First-principles data

Formula; Space group; expt.; Theory; Formation energy [eV/atom]
ZrSrO3; Cmcm; ZrSrO3 (Pnma): formation enthalpy = -1767.3 kJ/mol (298 K); DFT-PBEsol; -3.41
Sn2CaO3; P4/nmm; -; rev-vdW-DF2; -1.88